Calculated properties

| formula | symmetry | case | experiment | method | remark | calculated band-gap energy [eV] |
|---|---|---|---|---|---|---|
| TbBi2O4Cl | P4/mmm | - | - | HSE06 hybrid DFT | 4f levels left out | 2.36 |
| Mg6SiO8 | Fm-3m | - | - | HSE06 hybrid DFT | - | 6.85 |
| Cu4CdZnSn2S8 | P-42m | - | - | HSE06 hybrid DFT | - | 1.24 |
| LaRhSn | P-62m | - | band gap = 0 eV (ZrNiAl type, a metal, no gap) | r2SCAN meta-GGA | - | 0.00 |
| Ga7SbSi8O28 | P1 | - | - | HSE06 hybrid DFT | - | 4.27 |
| Pd7AgAs2 | I4/mmm | - | - | r2SCAN meta-GGA | - | 0.00 |
| La2RhSi | Amm2 | - | - | r2SCAN meta-GGA | - | 0.00 |
| Na2ZrO3 | C2/c | - | - | HSE06 hybrid DFT | - | 6.25 |
| ordered Mg0.5Cd0.5Te0.75Se0.25 | C2 | - | - | an optimally tuned hybrid with spin-orbit coupling | - | 2.78 |
| C6H6O8N4F4 | P21/c | - | - | HSE06 hybrid DFT | - | 5.88 |
| Ge3SeS2 | P3m1 | - | - | HSE06 hybrid DFT | - | 0.67 |
| CaMgAg | Pnma | - | - | r2SCAN+rVV10 | - | 0.00 |
| Bi4SbSi5O18 | Pm | - | - | HSE06 hybrid DFT | - | 1.87 |
| HgGa4Sb4Te | R3m | - | - | HSE06 hybrid DFT | - | 0.56 |
| 2H-GaS | - | - | band gap = 2.5 eV | an optimally tuned hybrid with spin-orbit coupling | - | 2.82 |
| SrSm2Se4 | I-42d | - | - | r2SCAN+rVV10 | 4f levels left out | 2.13 |
| PbFCl-type CaClF | - | - | - | HSE06 hybrid DFT | - | 7.29 |
| BiGa2Se4 | P4/nnc | start: r²SCAN | - | GW (G₀W₀@r2SCAN) | - | 3.08 |
| YCrOSe2 | C2/m | - | - | r2SCAN meta-GGA | - | 0.00 |
| Cu16RuMo7O32 | P1 | - | - | HSE06 hybrid DFT | - | 1.00 |
| Ba6ThO8 | Fm-3m | - | - | HSE06 hybrid DFT | - | 4.07 |
| MnAl2O4 spinel | Fd-3m | - | - | r2SCAN+U+rVV10 | - | 3.66 |
| TiPd2Al3 | P4/mmm | - | - | r2SCAN meta-GGA | - | 0.00 |
| La2Sn2O7 | C2/m | - | La2Sn2O7 (pyrochlore, Fd-3m): band gap = 4.3 eV | HSE06 hybrid DFT | - | 4.42 |
| CeCu4Al2 | I4/mmm | - | - | r2SCAN meta-GGA | - | 0.00 |
| PuPS4 | P-1 | - | - | HSE06 hybrid DFT | - | 2.71 |
| Ba6Si2O | P21/c | - | - | HSE06 hybrid DFT | - | 0.33 |
| Rb4CuSi2O7 | P-1 | - | - | HSE06 hybrid DFT | - | 3.81 |
| Ba6Ru3O12Cl2 | P-3m1 | - | - | r2SCAN meta-GGA | - | 0.68 |
| Ag16HfSi7S24 | P1 | - | - | r2SCANh | - | 2.42 |
| Pb7Bi4Se13 | C2/m | - | band gap = 0.29 eV (monoclinic) | HSE06 hybrid DFT | - | 0.95 |
| SrMg2Cu2 | C2/m | - | - | HSE06 hybrid DFT | - | 0.00 |